Relaxed structures from a DFT study of interstitial Na at the Si core of the 90° Shockley partial in SiC (F-43m)

They can include metastable forms and reference structures, such as a clean host or a free molecule. Learned potentials proposed many of the starting structures, and made any amorphous part.

The defect in the dipole's cell (C288NaSi288, net moment 1 μB), relaxed in r2SCAN:
577
Lattice="15.0888 -15.1411 0.0158 16.9147 15.1411 -0.0209 0 0 12.3218" pbc="T T T"
C 12.052 -10.416 0.011
Si 13.833 -9.777 0.01
C 8.442 -7.882 0.019
C 13.821 -7.884 0.008
Si 15.606 -7.252 0.006
C 15.645 -5.364 0.006
C 20.925 -5.38 0.005
Si 22.696 -4.784 0.022
Si 6.598 -4.702 0.017
Si 17.431 -4.731 0.003
C 22.751 -2.9 0.024
C 27.839 -2.918 0.007
C 6.511 -2.794 0.019
C 17.541 -2.844 0
Si 14.051 -2.196 0
C 2.593 -0.311 0.024
C 14.311 -0.312 -0.001
Si 0.791 0.322 0
C 16.289 2.214 -0.004
C 27.264 2.157 0.006
Si 18.088 2.843 -0.006
Si 29.038 2.83 -0.006
Si 12.851 2.91 -0.005
C 18.158 4.735 0
C 23.55 4.683 0.03
C 12.876 4.772 0.003
Si 25.35 5.33 0.006
Si 14.639 5.381 0.001
Si 19.953 5.353 0.005
C 9.338 7.244 -0.005
C 14.636 7.257 0.005
C 19.966 7.253 0.003
Si 11.103 7.853 0.018
Si 16.399 7.886 0
Si 21.755 7.883 0.008
C 11.078 9.715 0.047
C 16.354 9.773 -0.004
C 21.725 9.79 0
Si 12.822 10.355 0.005
Si 18.114 10.402 -0.009
Si 14.461 12.907 -0.018
Si 11.003 0.515 0.11
Si 23.542 2.756 0.066
Si 24.519 -2.324 0.171
C 25.054 -0.5 0.606
Si 8.956 0.592 1.082
C 26.587 -0.494 1.317
C 9.434 -2.743 1.447
C 13.047 -12.936 1.547
C 14.735 -10.406 1.549
C 20.026 -10.361 1.529
Si 16.501 -9.768 1.547
C 11.13 -7.889 1.548
C 16.489 -7.884 1.546
C 21.773 -7.88 1.536
Si 12.929 -7.254 1.549
Si 23.544 -7.291 1.549
Si 18.258 -7.246 1.543
C 12.968 -5.353 1.548
C 18.29 -5.367 1.543
Si 9.371 -4.681 1.511
Si 14.775 -4.728 1.546
Si 20.064 -4.75 1.545
C 20.15 -2.868 1.539
C 14.887 -2.837 1.547
Si 16.703 -2.201 1.539
Si 11.377 -2.147 1.52
C 22.173 -0.381 1.49
C 16.947 -0.316 1.525
Si 18.769 0.313 1.497
Si 30.163 0.312 1.512
C 3.248 2.233 1.532
C 13.663 2.224 1.539
C 18.968 2.202 1.528
C 8.471 2.341 1.455
Si 20.798 2.804 1.534
Si 4.967 2.917 1.514
Si 15.441 2.852 1.54
Si 10.231 2.97 1.522
C 15.501 4.738 1.542
C 20.849 4.71 1.543
C 26.243 4.666 1.54
C 10.228 4.808 1.536
Si 6.694 5.407 1.504
Si 12 5.388 1.543
Si 17.279 5.365 1.541
C 17.286 7.255 1.541
Si 13.748 7.874 1.547
Si 19.063 7.878 1.542
C 13.709 9.75 1.549
C 19.019 9.771 1.537
Si 15.455 10.393 1.537
Si 20.791 10.392 1.538
C 15.359 12.279 1.525
Si 17.092 12.929 1.524
C 16.877 14.821 1.519
Si 14.806 -12.294 1.551
Si 11.129 -9.806 1.553
Si 7.544 -7.237 1.561
C 23.539 -5.445 1.558
C 7.548 -5.299 1.552
Si 25.288 -4.838 1.625
C 3.73 -2.854 1.553
Si 21.922 -2.27 1.554
Si 26.959 -2.33 1.555
Si 5.451 -2.243 1.563
C 5.257 -0.262 1.604
C 11.788 -0.294 1.586
Si 3.435 0.349 1.558
Si 13.534 0.333 1.559
Si 26.265 2.727 1.553
Si 22.654 5.326 1.569
C 11.99 7.248 1.556
C 22.666 7.251 1.551
C 25.259 -2.995 1.715
C 24.383 2.108 1.657
Na 7.312 -0.929 1.842
Si 23.918 0.233 1.87
C 9.162 -0.275 2.897
C 29.271 -0.337 3.012
Si 21.342 0.27 3.019
Si 27.395 0.264 2.964
Si 7.584 2.953 3.009
C 7.58 4.802 3.038
C 15.707 -12.926 3.09
Si 17.453 -12.281 3.094
C 12.048 -10.423 3.09
C 17.391 -10.4 3.087
Si 13.83 -9.781 3.088
Si 19.143 -9.753 3.081
C 8.442 -7.885 3.099
C 13.822 -7.888 3.087
C 19.128 -7.885 3.082
Si 15.605 -7.254 3.085
Si 20.892 -7.27 3.079
Si 10.238 -7.238 3.086
C 15.645 -5.366 3.084
C 20.901 -5.415 3.084
C 10.261 -5.308 3.076
Si 22.666 -4.844 3.092
Si 6.64 -4.656 3.102
Si 12.088 -4.708 3.089
Si 17.431 -4.731 3.083
C 22.674 -3.019 3.089
C 27.841 -2.904 3.103
C 12.179 -2.805 3.098
C 17.538 -2.847 3.08
C 6.588 -2.718 3.105
Si 2.827 -2.202 3.105
Si 8.793 -2.177 3.104
Si 14.045 -2.189 3.091
Si 19.326 -2.221 3.077
C 2.603 -0.309 3.092
C 14.317 -0.308 3.112
C 19.551 -0.333 3.056
Si 0.803 0.324 3.074
Si 16.122 0.324 3.086
Si 10.917 0.36 3.098
C 11.032 2.247 3.057
C 16.296 2.213 3.078
C 21.662 2.158 3.097
C 27.24 2.163 3.066
C 5.812 2.378 3.069
Si 18.095 2.841 3.074
Si 29.027 2.819 3.062
Si 12.81 2.86 3.076
C 12.853 4.739 3.082
C 18.163 4.735 3.079
C 23.547 4.681 3.13
Si 25.351 5.325 3.088
Si 9.345 5.404 3.072
Si 14.626 5.364 3.082
Si 19.958 5.354 3.084
C 14.628 7.245 3.085
C 9.336 7.254 3.081
C 19.973 7.259 3.081
Si 11.106 7.848 3.102
Si 16.393 7.879 3.082
Si 21.765 7.894 3.088
C 11.087 9.699 3.13
C 16.35 9.767 3.078
C 21.748 9.816 3.077
Si 12.821 10.357 3.095
Si 18.11 10.399 3.077
C 18 12.29 3.07
Si 14.455 12.916 3.058
Si 23.532 2.757 3.186
Si 24.353 -2.347 3.268
Si 5.924 0.55 3.256
C 23.845 -0.514 3.731
Si 8.116 0.506 4.236
C 22.307 -0.501 4.405
C 26.73 -0.381 4.549
C 8.437 2.315 4.539
C 13.032 -12.939 4.624
Si 14.8 -12.299 4.63
C 14.731 -10.41 4.63
C 20.025 -10.354 4.632
Si 11.147 -9.784 4.632
Si 16.498 -9.771 4.628
C 11.14 -7.877 4.626
C 16.486 -7.887 4.626
C 21.776 -7.879 4.619
Si 18.255 -7.25 4.623
Si 23.545 -7.281 4.637
Si 7.544 -7.239 4.641
Si 12.935 -7.25 4.626
C 12.973 -5.354 4.624
C 18.285 -5.374 4.624
C 23.541 -5.428 4.645
C 7.552 -5.305 4.639
Si 20.058 -4.763 4.622
Si 9.379 -4.697 4.64
Si 14.779 -4.729 4.626
C 20.135 -2.891 4.62
C 3.788 -2.833 4.628
C 14.894 -2.842 4.626
Si 21.904 -2.327 4.612
Si 26.953 -2.273 4.633
Si 5.558 -2.158 4.636
Si 16.706 -2.202 4.621
C 16.951 -0.317 4.622
Si 13.466 0.342 4.649
Si 18.75 0.317 4.604
Si 30.142 0.309 4.573
C 3.247 2.232 4.622
C 13.649 2.224 4.62
C 18.956 2.207 4.617
Si 15.436 2.848 4.618
Si 20.779 2.819 4.622
Si 26.335 2.806 4.639
Si 4.967 2.928 4.629
Si 10.201 2.901 4.595
C 15.498 4.736 4.621
C 20.842 4.721 4.628
C 26.278 4.71 4.624
C 10.215 4.765 4.606
Si 6.697 5.404 4.592
Si 11.987 5.369 4.625
Si 17.279 5.364 4.62
C 11.985 7.234 4.638
C 17.288 7.255 4.621
C 22.664 7.258 4.633
Si 13.746 7.865 4.627
Si 19.067 7.882 4.621
C 13.71 9.74 4.629
C 19.029 9.778 4.615
Si 15.454 10.394 4.618
Si 20.805 10.415 4.617
C 15.357 12.284 4.605
Si 17.092 12.93 4.608
C 16.876 14.823 4.588
Si 25.297 -4.826 4.684
C 25.274 -2.975 4.74
C 9.465 -2.768 4.685
Si 11.352 -2.155 4.672
C 5.139 -0.284 4.702
C 11.608 -0.269 4.698
Si 3.393 0.337 4.656
C 24.555 2.141 4.742
Si 22.648 5.338 4.651
Si 24.985 0.259 4.955
C 7.824 -0.287 5.948
Si 21.515 0.26 6.049
Si 8.322 -2.141 6.111
C 19.641 -0.337 6.102
C 29.353 -0.34 6.128
Si 27.56 0.263 6.083
C 21.693 2.159 6.138
C 5.872 2.259 6.143
C 11.077 2.343 6.149
Si 7.588 2.935 6.098
C 7.578 4.788 6.124
Si 9.345 5.388 6.146
C 18.019 12.298 6.149
Si 14.46 12.907 6.146
C 15.703 -12.926 6.172
Si 17.45 -12.281 6.174
C 12.052 -10.417 6.173
C 17.391 -10.396 6.169
Si 13.833 -9.778 6.172
Si 19.142 -9.735 6.165
C 8.443 -7.884 6.181
C 13.822 -7.884 6.169
C 19.133 -7.866 6.164
Si 10.243 -7.252 6.171
Si 15.606 -7.252 6.167
Si 20.903 -7.251 6.161
C 15.645 -5.364 6.167
C 20.924 -5.38 6.166
C 10.279 -5.342 6.163
Si 22.696 -4.785 6.183
Si 6.6 -4.7 6.177
Si 12.101 -4.721 6.168
Si 17.432 -4.731 6.164
C 22.75 -2.9 6.185
C 27.838 -2.918 6.17
C 6.524 -2.804 6.171
C 12.22 -2.829 6.175
C 17.542 -2.844 6.162
Si 2.86 -2.197 6.178
Si 14.054 -2.198 6.169
Si 19.338 -2.218 6.153
C 2.6 -0.309 6.199
C 14.312 -0.314 6.167
Si 0.796 0.323 6.168
Si 16.109 0.325 6.153
Si 6.047 0.364 6.183
C 16.288 2.213 6.159
C 27.264 2.157 6.168
Si 18.088 2.844 6.156
Si 23.542 2.756 6.227
Si 29.038 2.829 6.156
Si 12.833 2.898 6.159
C 18.158 4.736 6.162
C 23.55 4.683 6.191
C 12.869 4.763 6.165
Si 25.35 5.329 6.168
Si 14.634 5.376 6.163
Si 19.953 5.354 6.167
C 9.338 7.241 6.157
C 14.635 7.255 6.167
C 19.967 7.255 6.164
Si 11.102 7.851 6.18
Si 16.399 7.886 6.161
Si 21.755 7.886 6.169
C 11.077 9.713 6.208
C 16.358 9.774 6.158
C 21.729 9.791 6.159
Si 12.822 10.354 6.167
Si 18.12 10.407 6.156
Si 24.518 -2.324 6.331
Si 10.93 0.496 6.295
C 25.054 -0.5 6.767
Si 8.824 0.503 7.314
C 26.586 -0.494 7.478
C 9.414 -2.738 7.614
C 8.452 2.315 7.62
C 13.047 -12.936 7.709
Si 14.807 -12.294 7.712
C 14.735 -10.406 7.71
C 20.028 -10.365 7.69
Si 11.129 -9.807 7.715
Si 16.501 -9.768 7.709
C 11.132 -7.893 7.712
C 16.489 -7.884 7.707
C 21.773 -7.881 7.696
Si 12.93 -7.256 7.712
Si 23.544 -7.292 7.709
Si 7.544 -7.234 7.722
Si 18.258 -7.246 7.705
C 12.97 -5.357 7.712
C 18.291 -5.367 7.704
C 23.539 -5.446 7.719
C 7.55 -5.298 7.712
Si 9.37 -4.669 7.675
Si 14.777 -4.73 7.708
Si 20.064 -4.75 7.706
C 20.15 -2.868 7.7
C 3.82 -2.811 7.718
C 14.892 -2.839 7.711
Si 21.922 -2.27 7.714
Si 26.958 -2.33 7.716
Si 11.352 -2.151 7.689
Si 16.706 -2.202 7.702
Si 5.606 -2.145 7.732
C 22.173 -0.381 7.651
C 11.769 -0.297 7.748
C 16.949 -0.317 7.686
Si 3.471 0.346 7.725
Si 13.517 0.33 7.719
Si 18.77 0.313 7.658
Si 30.164 0.312 7.674
C 3.257 2.231 7.694
C 13.656 2.221 7.7
C 18.968 2.202 7.689
Si 26.265 2.727 7.715
Si 20.798 2.806 7.695
Si 4.978 2.909 7.677
Si 10.206 2.947 7.681
Si 15.436 2.851 7.7
C 15.5 4.738 7.703
C 20.85 4.712 7.704
C 26.243 4.665 7.702
C 10.221 4.794 7.697
Si 22.655 5.328 7.73
Si 6.695 5.405 7.665
Si 11.992 5.38 7.704
Si 17.279 5.368 7.702
C 11.987 7.242 7.717
C 17.291 7.261 7.702
C 22.667 7.254 7.712
Si 13.747 7.872 7.708
Si 19.071 7.89 7.702
C 13.709 9.748 7.71
C 19.038 9.789 7.698
Si 15.457 10.394 7.698
Si 20.817 10.43 7.698
C 15.362 12.28 7.686
Si 17.098 12.93 7.686
C 16.877 14.821 7.682
Si 25.287 -4.838 7.786
C 5.333 -0.256 7.774
C 24.384 2.108 7.818
C 25.258 -2.996 7.876
Si 23.918 0.233 8.031
C 9.102 -0.277 9.047
Si 27.394 0.264 9.125
C 17.392 -10.401 9.248
Si 13.831 -9.782 9.25
Si 19.145 -9.755 9.24
C 13.823 -7.889 9.249
C 19.129 -7.886 9.243
Si 15.606 -7.255 9.247
Si 20.892 -7.27 9.239
Si 10.238 -7.237 9.247
C 15.646 -5.367 9.246
C 20.901 -5.415 9.245
C 10.261 -5.309 9.233
Si 12.086 -4.708 9.249
Si 17.432 -4.731 9.244
C 17.541 -2.847 9.242
Si 2.857 -2.197 9.248
Si 14.04 -2.191 9.25
Si 19.328 -2.221 9.238
Si 8.605 -2.105 9.176
C 2.615 -0.306 9.247
C 19.552 -0.333 9.217
C 29.27 -0.337 9.172
Si 0.811 0.324 9.231
Si 16.12 0.324 9.244
Si 21.342 0.27 9.18
Si 10.881 0.352 9.244
C 11.022 2.24 9.217
C 16.296 2.213 9.237
C 27.239 2.162 9.227
C 5.823 2.355 9.228
Si 18.095 2.842 9.233
Si 29.027 2.819 9.223
Si 12.801 2.856 9.234
Si 7.581 2.953 9.168
C 12.85 4.736 9.243
C 18.164 4.737 9.239
C 7.58 4.804 9.199
Si 25.351 5.326 9.249
Si 9.344 5.402 9.231
Si 14.624 5.363 9.242
Si 19.96 5.358 9.244
C 14.629 7.245 9.246
C 9.337 7.253 9.242
C 19.977 7.266 9.242
Si 16.396 7.882 9.242
Si 21.77 7.904 9.247
C 16.356 9.77 9.238
C 21.76 9.831 9.239
Si 18.119 10.405 9.235
C 18.018 12.296 9.226
Si 14.455 12.916 9.216
C 15.71 -12.926 9.25
Si 17.458 -12.283 9.253
C 12.048 -10.424 9.252
C 8.442 -7.884 9.26
Si 22.666 -4.844 9.252
Si 6.651 -4.64 9.257
C 22.674 -3.019 9.25
C 27.841 -2.905 9.263
C 12.174 -2.808 9.256
C 6.644 -2.668 9.257
C 14.315 -0.31 9.267
C 21.662 2.159 9.258
Si 23.532 2.758 9.347
C 23.547 4.683 9.291
Si 11.106 7.848 9.262
C 11.087 9.699 9.29
Si 12.821 10.357 9.255
Si 24.353 -2.347 9.428
Si 6.011 0.506 9.368
C 23.845 -0.514 9.892
Si 8.11 0.519 10.39
C 22.307 -0.501 10.566
C 26.73 -0.381 10.71
Si 30.142 0.309 10.73
C 8.444 2.325 10.704
C 16.876 14.823 10.742
C 13.033 -12.939 10.784
Si 14.801 -12.299 10.788
C 14.731 -10.41 10.79
C 20.027 -10.359 10.789
Si 11.147 -9.783 10.792
Si 16.499 -9.771 10.787
C 11.14 -7.876 10.786
C 16.486 -7.887 10.787
C 21.775 -7.878 10.78
Si 18.255 -7.251 10.783
Si 23.545 -7.281 10.797
Si 7.543 -7.236 10.801
Si 12.935 -7.25 10.787
C 12.973 -5.354 10.784
C 18.286 -5.374 10.785
C 23.541 -5.428 10.805
C 7.549 -5.299 10.798
Si 20.058 -4.763 10.783
Si 25.297 -4.826 10.844
Si 9.37 -4.68 10.781
Si 14.778 -4.729 10.786
C 20.136 -2.891 10.782
C 3.798 -2.83 10.787
C 14.894 -2.842 10.784
C 9.419 -2.747 10.764
Si 21.905 -2.327 10.773
Si 26.953 -2.273 10.793
Si 11.32 -2.155 10.808
Si 16.706 -2.202 10.78
Si 5.565 -2.144 10.786
C 5.155 -0.279 10.831
C 11.604 -0.27 10.839
C 16.95 -0.317 10.78
Si 3.404 0.339 10.804
Si 13.468 0.343 10.797
Si 18.75 0.317 10.764
C 3.25 2.231 10.783
C 13.651 2.225 10.777
C 18.956 2.207 10.777
Si 15.438 2.849 10.775
Si 20.779 2.82 10.782
Si 26.335 2.806 10.799
Si 4.972 2.919 10.775
Si 10.206 2.908 10.752
C 15.5 4.737 10.781
C 20.843 4.722 10.788
C 26.278 4.711 10.784
C 10.218 4.771 10.767
Si 22.648 5.34 10.811
Si 6.697 5.406 10.75
Si 11.989 5.373 10.785
Si 17.28 5.365 10.78
C 11.986 7.237 10.798
C 17.29 7.257 10.781
C 22.664 7.26 10.793
Si 13.747 7.867 10.787
Si 19.069 7.884 10.781
C 13.711 9.741 10.788
C 19.032 9.781 10.776
Si 15.455 10.395 10.776
Si 20.809 10.419 10.776
C 15.357 12.284 10.761
Si 17.092 12.93 10.759
C 25.274 -2.975 10.901
C 24.556 2.141 10.903
Si 24.985 0.259 11.116
C 7.859 -0.259 12.111
Si 8.355 -2.163 12.202
Si 21.515 0.26 12.21
Si 27.561 0.263 12.243
C 15.701 -12.926 12.331
Si 17.447 -12.279 12.331
C 17.39 -10.395 12.328
Si 19.142 -9.736 12.321
C 19.134 -7.867 12.324
Si 20.903 -7.251 12.321
Si 10.241 -7.247 12.327
C 10.274 -5.333 12.312
Si 12.097 -4.718 12.323
C 12.21 -2.825 12.318
Si 2.832 -2.199 12.317
Si 19.338 -2.218 12.313
C 19.64 -0.337 12.263
C 29.354 -0.34 12.287
Si 16.11 0.326 12.311
Si 6.013 0.391 12.311
C 21.693 2.159 12.299
C 5.871 2.27 12.306
C 11.098 2.363 12.306
Si 7.591 2.946 12.253
C 7.578 4.795 12.285
Si 9.347 5.393 12.305
C 18.004 12.293 12.302
